Computed values

* K2PbCdSe4 (I-42m): r2SCAN+rVV10 average volume per atom 28.3 Å^3/atom
* Mg3In4Ga (I4/mmm): DFT-r2SCAN magnetization M 0.00 Bohr magnetons per atom